Calculated properties

crystal & symmetry & case & method & result \\
\hline
tetragonal intermetallic MnCo4 & I4/m & - & r2SCAN+rVV10 & atomic volume 11.3 Å^3/atom \\
rhombohedral intermetallic Sc4Ag2InAl & R-3m & neutral Ag-on-Sc antisite (next to 4 Ag, 3 Al, 1 In and 6 Sc), supercell of 32 atoms & DFT (PBEsol) & mean density of states in a window of roughly ±0.4 eV centred on E_F 0.833 states/eV per atom \\